Within PET-OMat-S (machine-learned potential), Ga₃NAs₂ (P3m1) is found to have an elastic constant C44 of 35.42 GPa.